We ran r²SCAN with spin–orbit coupling on positive charge carriers (holes) in Sn2OF2 in C2/m and found that its maximum S²σ/τ at 300 K is 17 ×10¹⁰ W/(m K² s), its maximum S²σ/τ at 600 K is 32 ×10¹⁰ W/(m K² s) and its maximum S²σ/τ at 900 K is 45 ×10¹⁰ W/(m K² s).

We ran HSE06 with spin–orbit coupling on electrons in Ba3Bi2O8 in R-3m and found that its maximum S²σ/τ at 300 K is 2.5 ×10¹⁰ W/(m K² s), its maximum S²σ/τ at 600 K is 6.8 ×10¹⁰ W/(m K² s) and its maximum S²σ/τ at 900 K is 12 ×10¹⁰ W/(m K² s).